{"compound": "an O vacancy near the interface of SiO2 on the polar faces of 4H-SiC (model 3)", "system": "1.1 Å into the amorphous SiO2 from interface 1, the Si face, (0001), of 4H-SiC against SiO2, at a site bonded to 2 Si", "method": "HISS", "remark": "one site in one model; a metastable level in HSE06; the same calculation in HSE06 missed its lab check", "ε(+2/+1) − E_VBM, 4H-SiC [eV]": 1.06, "ε(+1/0) − E_VBM, 4H-SiC [eV]": 0.99}